Calculated properties

r²SCAN+U, with Sm³⁺ and U = 8 eV run on cubic samarium lead carbide Sm3PbC in Pm-3m, U: 8, valence: 3 finished: highest filled 4f level in r2SCAN+U = -7.8 eV, bottom of the unoccupied 4f states (r2SCAN+U) = 1.3 eV
r²SCAN+U, with Yb³⁺ and U = 5 eV run on tetragonal Ba3Yb2O5Te in P4/mmm, U: 5, valence: 3 finished: highest filled 4f level in r2SCAN+U = -3.8 eV, bottom of the unoccupied 4f states (r2SCAN+U) = 2.1 eV